Calculated properties

TASK gives HfInN2 [P4/mmm] ((3,3) superlattice) a theoretical energy gap of 0.00 eV.

PBEsol gives TiSiO4 [I41/amd] a direction-averaged hole mass m_h (harmonic mean) of 1.829 mₑ.